Crystal & Symmetry & Method & Result \\
\hline
ScTaCl8 & P2 & PBE+D3(BJ) & lattice constant a 6.120 Å; lattice constant c 6.223 Å; density 3.203 g/cm³; mean distance to the nearest neighbour 2.342 Å; β of the conventional cell 107.5 °; shortest distance from Ta to its first shell of neighbours 2.258 Å \\
CsCdF3 & Pm-3m & LAK & calculated band gap 4.22 eV \\
NiCuAl2 & P2/m & MACE-MPA-0 (machine-learned potential) & volume 13.0 Å³/atom \\
Co2BeGa & Fm-3m & LDA & volume 9.9 Å³/atom \\